1. TiIrCo2 [P4/mmm], under biaxial strain of -0.5% in the (110) plane: rSCAN density of states within about 0.2 eV of the Fermi level 0.950 states/eV per atom, mean Fermi velocity 3.261 10⁵ m/s
2. Ga4TeSe2S [R3m], under biaxial strain of -2.4% in the (0001) plane: PBE+D3 hole mass (harmonic mean over directions) 0.253 m_e
3. Co3Ni3Sn4S4 [Cm], under biaxial strain of -1.6% in the (001) plane: DFT (PBEsol) lattice constant a 9.068 Å, lattice constant b 5.238 Å, lattice constant c 9.385 Å, density 7.530 g/cm³, mean distance to the nearest neighbour 2.276 Å, shortest distance from Ni to its first shell of neighbours 2.135 Å
4. B2 ZrCu: DFT (PBE) volume 17.5 Å³/atom
5. ordered Ge2.5Si0.5N4 [R-3m], -1.2% [1-100] uniaxial strain: DFT-LDA (remark: doubtful) hole mass (harmonic mean over directions) 0.776 m_e
6. ditantalum pentoxide [Cmmm], initialized in the P2/m phase: DFT-LDA theoretical band gap 2.07 eV; vs experimental value: Ta2O5 (phase not stated): band gap = 4.2 eV (300 K)
7. Zr4CoAg [I422]: EAM (force field) shear modulus (Hill average) 14.56 GPa, Young's modulus (Hill average) 41.92 GPa, elastic constant C11 124.7 GPa, elastic constant C12 124.1 GPa, elastic constant C13 95.01 GPa, elastic constant C33 157.2 GPa
8. diniobium pentoxide [Cmmm], uniaxially strained by +1.6% along [100], zero transverse strain: DFT (PBEsol) energy relative to the unstrained cell 3.570 meV/atom, uniaxial stress, positive in tension 5.376 GPa